{"formula": "[In(C3H6NO2)(H2O)4]2+ cation in aqueous media", "case": "octahedral, singlet, ligand bound by 1 amine N and 1 carboxyl O; ligand, in any protonation state: L-alaninate", "xc": "B3LYP-D4/C-PCM with no outer waters", "O–H bond length for the most positively charged H [Å]": 0.974, "zero-point energy [kJ/mol]": 519.0, "CN(In)": 6}